Crystal, Space group, Case, Theory, Remark, Result, observed
MnIrCoAl, F-43m, "neutral Al vacancy, 32-atom cell", hybrid DFT (HSE06), -, density of states within about 0.4 eV of the Fermi level 0.418 states/eV per atom; spin polarisation near the Fermi level -39.91 %; net spin moment of the cell 42.71 μB; largest spin moment on one atom 3.935 μB, -
CuAu-ordered CuInS₂, "P4̄m2, no. 115", "Ge incorporated on the In sublattice (GeIn), 1 out of 8", DFT (LDA), doubtful: it includes the strain energy of another functional's geometry, substitution energy 1.43 eV, -
Ag2Al2SSe3, C2, "(100) surface, 10.8 Å film", TASK, -, ionization energy 6.59 eV, -
ScHfAu₄, -, "(010)-oriented slab, thickness ≈ 9 Å, indexed as {100} in the underlying tetragonal cell, Pt substituted for the outermost Au", DFT (r2SCAN), -, density of states within about 0.2 eV of the Fermi level 0.579 states/eV per atom, -
Rh₂NiAl₃, "P4/mmm, no. 123", "neutral vacancy on the Al sublattice (VAl) (14-fold site), 24-atom cell, μ_i = μ_i(pure element)", DFT (LDA), doubtful: it includes the strain energy of another functional's geometry, formation energy 2.83 eV, -
BaNi₂Ge, "P6₃/mmc, no. 194", "(101̄0) surface plane, 7.1 Å thin film", DFT-PBEsol, -, work function 3.00 eV, -
VMoRu, "P4/nmm, no. 129", -, MACE-MPA-0 (machine-learned potential), -, volume 14.5 Å³/atom, -
Zr₈Au, "I4/mmm, no. 139", "(0 0 1) surface plane, 8.4 Å thin film", r2SCAN+SOC, -, density of states within about 0.2 eV of the Fermi level 0.928 states/eV per atom, -
AgCu₃, "Imma, no. 74", "(1 1 0) surface plane, 7.9 Å thin film", r2SCAN+D3(BJ)-ATM+SOC, -, work function 4.34 eV, -
KPbF2Br, Cmcm, -, HISS, -, computed smallest direct gap 5.717 eV, -
Mn₆CN₂, "P3̄1m, no. 162", -, DFT (r2SCAN), doubtful, shear modulus (Hill average) 103.2 GPa; Young's modulus (Hill average) 259.2 GPa; elastic constant C11 298.7 GPa; elastic constant C12 117.3 GPa; elastic constant C13 103.4 GPa; elastic constant C33 343.2 GPa, -
CaAu₆Ge₂, "P4/mmm, no. 123", "neutral vacancy on the Au sublattice (VAu) (14-fold site), 36-atom cell, μ_i = μ_i(pure element)", DFT-PBEsol, -, formation energy 0.68 eV, -
PbCd₂Hg₂Se₅, "P1, no. 1", "neutral Hg on the Se site (HgSe) (next to 3 Cd and 1 Hg), 30-atom cell, μ_i = μ_i(pure element)", DFT (r2SCAN), doubtful: it includes the strain energy of another functional's geometry, formation energy 2.11 eV, -
Sr₂Cu₆As₅, "I4/mmm, no. 139", "(1 0 1) surface plane, 12.4 Å thin film", DFT-PBEsol, "doubtful: the cells may differ in a second way, such as a distortion that only some of them made, so their differences needn't come from the stated change", surface energy 0.77 J/m2, -
MgSiO₃ post-perovskite, -, -, MVS, -, computed widest gap near the Fermi level 6.410 eV; computed gap between filled and empty levels 6.410 eV, "MgSiO3 (enstatite, Pbca): band gap 8.8 eV (300 K, normal-incidence specular reflectance)"
baddeleyite-type HfO₂, -, "(1 0 0) surface plane, 10.0 Å thin film", hybrid DFT (HSE06), -, mean distance to the nearest neighbour 2.029 Å; distance between the film's outermost nuclei 9.262 Å; shortest distance between two atoms 1.948 Å, -
V₃CrFe₁₀, "Amm2, no. 38", -, DFT-PBEsol, -, density of states within about 0.4 eV of the Fermi level 0.774 states/eV per atom; spin polarisation near the Fermi level 21.10 %; largest spin moment on one atom 2.477 μB; energy of mixing from Cr2Fe5 and V2Fe5 in the I4/mmm structure -11.25 meV/atom, -
Ag₄In₅, "C2/m, no. 12", "Pb incorporated on the In sublattice (PbIn) (10-fold site), 1 out of 15", SCAN+rVV10, doubtful: it includes the strain energy of another functional's geometry, substitution energy 0.10 eV, -
Rh₂Pt₇, "P3̄1m, no. 162", "(101̄0) surface plane, 12.4 Å thin film", hybrid DFT (HSE06), -, density of states within about 0.2 eV of the Fermi level 1.124 states/eV per atom, -
Sc₄CoCu₃, "P4/mmm, no. 123", "(1 1 0) surface plane, 4.5 Å thin film", hybrid DFT (HSE06), -, computed band gap 0.00 eV, -
Hf₂SnSSe₅, "Cm, no. 8", "atomically thin sheet, 2 layers thick", HSE06+D3, -, electron affinity 5.53 eV, -
Sn₂Ge₃C, "P3m1, no. 156", -, DFT-PBEsol, -, elastic constant C33 155.4 GPa; elastic constant C44 34.76 GPa; Poisson's ratio (Hill average) 0.273; Vickers hardness (empirical estimate) 5.705 GPa; longitudinal speed of sound in a polycrystal 4.562 km/s; transverse speed of sound in a polycrystal 2.550 km/s, -
TaMo₃C₄, "Pm3̄m, no. 221", -, MS-B86bl, -, volume 10.5 Å³/atom, -
Ni2AgSn4, R-3m, "(10-11) surface, 10.9 Å film", r2SCAN+rVV10, -, surface energy 1.04 J/m2, -